Calculated properties

α-cristobalite SiO2(101) with 4.9 single silanols per nm², band of the bend of OH bonded to Si (the lower in wavenumber of 2 such; one mode per cell) at the reacting site before the step Mo(CO)6 → Mo(CO)5* + CO, 1.6 nm² cell by r2SCAN+rVV10 (remark: such values missed their lab check in r2SCAN+rVV10) → band position (harmonic approximation) 906 cm⁻¹, harmonic wavenumber after deuteration (H → D) 661 cm⁻¹
molybdenum interstitial in amorphous Nb2O5, charge state q = +6, arithmetic mean over cells by r²SCAN (remark: a learned potential made the glass; a saddle is unconfirmed) → Bader atomic charge of Mo at the TS of the hop 2.80 e, net spin moment at the transition state of migration 0 μB, Mo nearest-neighbor distance at the top of the migration barrier 1.79 Å, glass strain energy at the top of the migration barrier 15.60 eV
short-circuited TaN(111)/wz-Al0.75Y0.25N(0001)/TaN(111) heterostructure with each electrode terminated by its Ta plane, 8 cation monolayers, zigzag-chain minority-cation order, rs-TaN epitaxially strained to the film, abrupt interfaces, single-domain state, values for the interface that P points away from by r2SCAN+rVV10 (remark: not checked against measurements; the electrode is strained by up to 7.8%; an electrode reconstructed) → height of the first electrode layer above the film's outermost cations 2.63 Å, electrode rumpling (first atomic layer) 0.05 Å, area-normalized Bader charge of the adjacent half-electrode 3.49 e/nm², average Bader charge of the film's outermost N atoms -2.11 e, maximum N–cation rumpling at the film's termination (positive for N outward) 0.69 Å
reaction SiH2(NH2)(g) → SiH2(g) + NH2(g) by PBE0-D3(BJ)//ωB97X-D3(BJ) (remark: not checked against measurements) → dissociation energy at 0 K 3.57 eV
hexagonal lanthana, point defect C_O, charge -1, spin 1/2, on the O site with 6 La at a mean 2.73 Å, about D3d symmetry, nucleus: O with 4 La at 2.35 to 2.48 Å, 4.6 Å from the atom with the most spin, mean of 6 alike by HSE06 → isotropic part of the ¹⁷O hyperfine tensor 0.36 MHz, ¹⁷O anisotropic hfi parameter (A∥ − a)/2 -0.15 MHz, ¹⁷O NQCC -0.56 MHz, asymmetry parameter of the electric-field-gradient (EFG) tensor 0.00, Voronoi spin population of the atom 0.000 electrons
beta-gallium(III) oxide, C_O-Cl_O associate, charge state -1, at two O sites coordinated by 4 Ga at 1.87–2.07 Å and 3 Ga at 1.84–1.94 Å, respectively by r²SCAN → average partial charge from Bader analysis of 2 gallium atoms 1.7 Å away from the defect center 1.76 e, average partial charge from Bader analysis of 2 oxygen atoms 2.5 Å away from the defect center -1.32 e, Bader partial charge q on one gallium atom lying 2.6 Å from the defect center 1.77 e, average partial charge from Bader analysis of 2 oxygen atoms 2.8 Å away from the defect center -1.30 e, Bader partial charge q on one gallium atom lying 3.3 Å from the defect center 1.66 e, Bader partial charge q on one gallium atom lying 3.4 Å from the defect center 1.85 e
gas-phase dissociative ionization e⁻ + MoCpF → MoF⁺ + Cp + 2 e⁻ by CCSD(T)//ωB97X-D3(BJ) (remark: not checked against measurements; some of this molecule's thresholds have a large triples correction) → thermochemical onset at 0 K 12.18 eV
clean RuAl(110) slab, N atom (bonded to 2 C, and to Al and Ru of the surface) of intact adsorbed pyridine, surface coverage 1.00 nm⁻² by r2SCAN ΔSCF on r2SCAN+rVV10 geometries (remark: not checked against measurements) → core-level N 1s binding-energy shift (relative to N bonded to 2 C in gaseous pyridine, after adding the adsorbate-free surface's work function) -1.49 eV, initial-state part of the N 1s shift (relative to N bonded to 2 C in gaseous pyridine, after adding the adsorbate-free surface's work function) 2.10 eV, final-state (screening) part of the N 1s shift (relative to N bonded to 2 C in gaseous pyridine, after adding the adsorbate-free surface's work function) -3.59 eV
ordered inverse spinel zinc orthostannate [No. 91], point defect C_Zn, at the 4a Wyckoff position, CN = 6 (O), d_avg = 2.13 Å, growth conditions most favourable for incorporation, Δμ(C) = 0 eV, Δμ(Zn) = -0.99 eV, zero = pure element by r2SCAN with HSE06 band edges (remark: a lower state may be missing; not checked against measurements) → E_form at the VBM (q = +2) -2.16 eV, formation energy ΔE_f with the Fermi level at the center of the bandgap 1.11 eV
clean Ru(0001), bis(ethylcyclopentadienyl)ruthenium adsorbed on a full inhibitor layer of bis(dimethylamino)dimethylsilane (bound by SiMe2(NMe2)2 → SiC6H17N2* + ½ H2; 1.9 per nm²), less one molecule per cell,, 10 Pa gas pressure, 1.57 nm² cell by transition-state theory on r2SCAN+rVV10 (remark: not checked against measurements; with estimated vibrations) → log10 θ_eq of the intact molecule at 250 °C, neglecting reactions -3.8
O interstitial in amorphous In-Ga-Zn-O (In:Ga:Zn = 2:3:1), site with a peroxide local minimum at q = 0, O–cation distances 2.10 Å (In) and 2.13 Å (In) at one end, 1.91 Å (Ga) and 2.33 Å (In) at the other by HSE06 (relaxed in HSE06) (remark: a learned potential made the glass; not checked against measurements, and a related check on crystals missed; one site in one model; a lower form of another sort isn't counted) → (0/−) thermodynamic transition level below the conduction band edge 0.61 eV, (−/2−) thermodynamic transition level below the conduction band edge 1.49 eV, (0/−) thermodynamic transition level above the valence band edge 2.18 eV, (−/2−) thermodynamic transition level above the valence band edge 1.31 eV
unsupported (101) nanosheet comprising 8 cationic layers of t-Hf0.5Zr0.5O2 (P42/nmc), 4 O replaced (2 F for each) per 45 Å² surface cell per side, layer-by-layer Hf/Zr ordering, indices of the 3.6 × 3.6 × 5.2 Å bulk cell by r2SCAN on r2SCAN+rVV10 geometries (remark: not checked against measurements; the film left that phase as it relaxed, and what it became depends on the search) → slab excess energy over the bulk crystal and isolated HF and H2O at 0 K, divided by the combined area of both faces -1.368 J/m², energy measured from bulk monoclinic (P21/c) and reservoirs of free HF and H2O at 0 K -126.5 meV per cation, formation energy of the F-substituted slab from the clean slab and HF with loss of H2O, per O replaced by 2 F (negative if favourable) -1.861 eV, unsigned vacuum potential jump ΔV_vac between opposite faces 0.35 eV
a 4-layer stack of MoSe2 in AbA CaC BcB CbC stacking, sites lettered from the bottom, anions in capitals by optB86b-vdW (remark: not checked against measurements) → interplanar spacing across the van der Waals gap between layers 1 and 2 from the bottom 3.167 Å, interplanar spacing across the van der Waals gap between layers 2 and 3 from the bottom 3.168 Å, interplanar spacing across the van der Waals gap between layers 3 and 4 from the bottom 3.174 Å
reaction Ta(N(CH3)2)4(NH)* → Ta(N(CH3)2)4N* + H* on N-terminated ε-TaN(10-11) by rev-vdW-DF2 → d_TS(N-H), breaking bond 1.41 Å, ν‡ (magnitude of the imaginary frequency, fixed slab) 1399 cm⁻¹, total net Bader charge of the adsorbed species in the TS geometry -1.14 e, zero-point vibrational energy correction to the forward reaction barrier -0.15 eV
β-silicon nitride, point defect Ir_i, spin magnetic moments of 0 and 1 μB in charge states +3 and +2, respectively by HSE06 (remark: such energies were too low in their lab check) → vertical optical emission energy, conduction band to defect, charge +3 before capture 4.06 eV, vertical absorption energy for exciting a valence band electron to the defect at charge +3 1.71 eV
near-interface Ga vacancy with 2 added H in an amorphous SiO2/amorphous InGaZnO4 stack, 2.6 angstroms inside the InGaZnO4 (amorphous) from interface 1 by HSE06 (remark: one site in one model; the defect moves or rebonds away from this site; includes a wider rearrangement of the stack; an unsure charge correction; not checked against measurements) → E_b (positive = bound) vs. 2 isolated interstitial H atoms 6.0 Å into a-InGaZnO4, E_F at the VBM of a-InGaZnO4 -0.55 eV